{"compound": "Cd₂Mg₂SSe₃", "space_group": "#156", "method": "PBEsol", "bulk modulus [GPa]": 52}
{"compound": "magnesium titanium niobium oxide Mg₂TiNbO₆", "space_group": "#146", "method": "MACE-MPA-0 (machine-learned potential)", "bulk modulus [GPa]": 166}
{"compound": "cobalt palladium silicide CoPdSi₂", "space_group": "#26", "method": "PET-OMat-S (machine-learned potential)", "bulk modulus [GPa]": 167}
{"compound": "TaNbMn intermetallic", "space_group": "#74", "method": "PBEsol", "bulk modulus [GPa]": 214}
{"compound": "HfCuNiAl intermetallic", "space_group": "#186", "method": "MACE-MPA-0 (machine-learned potential)", "bulk modulus [GPa]": 143}
{"compound": "yttrium lutetium oxide Y₃LuO₈", "space_group": "#8", "method": "MACE-MPA-0 (machine-learned potential)", "bulk modulus [GPa]": 156}
{"compound": "Rh2AgSn", "space_group": "Fm-3m", "method": "HSE06", "bulk modulus [GPa]": 184}
{"compound": "Mg₂Zn₂Se₃Te", "space_group": "#5", "method": "r²SCAN", "bulk modulus [GPa]": 53}
{"compound": "CuGe2P3", "space_group": "Imm2", "method": "PET-MAD-S 1.6 (machine-learned potential)", "bulk modulus [GPa]": 77, "experiment": "CuGe2P3 (E1, F-43m): bulk modulus = 86.7 GPa"}
{"compound": "AgSF₆", "space_group": "#225", "method": "PBEsol", "bulk modulus [GPa]": 38}
{"compound": "SrPt3P", "space_group": "I4mm", "method": "PBEsol", "bulk modulus [GPa]": 154}
{"compound": "SrCaAg₂Ga₂ intermetallic", "space_group": "#164", "method": "PBEsol", "bulk modulus [GPa]": 49}
{"compound": "sodium yttrium indium chloride NaYIn₂Cl₆", "space_group": "#146", "method": "PBEsol", "bulk modulus [GPa]": 17}
{"compound": "zinc scandium oxide ZnSc₂O₄", "space_group": "#227", "method": "PET-MAD-S 1.6 (machine-learned potential)", "bulk modulus [GPa]": 163}
{"compound": "CuSbSe", "space_group": "#31", "method": "PBEsol", "bulk modulus [GPa]": 80}
{"compound": "AgHg₂BS₄", "space_group": "#31", "method": "PET-MAD-S 1.6 (machine-learned potential)", "bulk modulus [GPa]": 66}
{"compound": "scandium silver selenide ScAgSe₂", "space_group": "#113", "method": "PBEsol", "bulk modulus [GPa]": 68}
{"compound": "cesium rubidium potassium hydride CsRb₂K₂H₅", "space_group": "#12", "method": "SevenNet-l3i5 (machine-learned potential)", "bulk modulus [GPa]": 18}
{"compound": "Ti₆IrBi intermetallic", "space_group": "#200", "method": "HISS", "bulk modulus [GPa]": 161}
{"compound": "CrAl₂Ga₂ intermetallic", "space_group": "#69", "method": "vdW-DF3-opt1", "bulk modulus [GPa]": 96}
{"compound": "gold aluminum sulfide AuAlS₂", "space_group": "#166", "method": "MACE-MPA-0+D3(BJ) (machine-learned potential)", "bulk modulus [GPa]": 84}
{"compound": "La₂AgAu intermetallic", "space_group": "#160", "method": "PET-MAD-S 1.6 (machine-learned potential)", "bulk modulus [GPa]": 57}
{"compound": "potassium indium tantalum selenide KIn₂TaSe₄", "space_group": "#121", "method": "N12", "bulk modulus [GPa]": 18}
{"compound": "Sn₂CSi₅", "space_group": "#35", "method": "PBEsol", "bulk modulus [GPa]": 87}